Simulation summary

| Compound | Symmetry | System | Functional | Remark | Result |
|---|---|---|---|---|---|
| fcc-Cu(111)/F/fcc-Cu(111) with an interfacial F areal density of 7.5 nm⁻² | - | written from bottom to top, close-packed rows parallel, upper lead a twin of the lower | LAK + Landauer transport | the same calculation in r2SCAN missed its lab check on sharp joins of pure metals; an idealized interface | specific resistance 1.14 fΩ m²; mean electron reflection probability 56.1 %; Landauer conductance per area 0.4906 ×10¹⁵ S/m² |
| Si at the (21-31) twin boundary in hcp Ru | - | one solute atom per 0.93 nm² | RPBE | only its sign in r2SCAN was checked against measurements | Rice-Wang change in the work of separation per solute atom (negative if embrittling) (solute left where the cleavage finds it) -0.09 eV |
| quartz (silica) | P3$_{2}$21, No. 154 | N$_{O}$-P$_{Si}$ complex, charge +1, spin 1/2, about C1 symmetry, nucleus: O with 2 Si at 1.60 to 1.62 Å, 2.7 Å from the atom with the most spin | DD-PBE0 on HSE06 geometries | - | isotropic ¹⁷O hyperfine coupling a -1.47 MHz; axial ¹⁷O hyperfine coupling b (A∥ = a + 2b) -2.06 MHz; quadrupole coupling eQVzz/h of ¹⁷O -5.37 MHz; net spin on the atom (in its Voronoi cell) 0.009 electrons |
| baddeleyite-type hafnium oxide | - | Cd$_{Hf}$, total spin moment of 1 μB in the -1 charge state and 0 μB in the -2 charge state | HSE06 hybrid DFT | one charge is never the lowest (negative U); the carrier changes its orbital on the way; the host also self-traps holes; from an extrapolated curve; such barriers missed their lab check, and real ones can be far lower | classical capture barrier from the configuration-coordinate curves (hole capture at charge -2) 0.00 eV |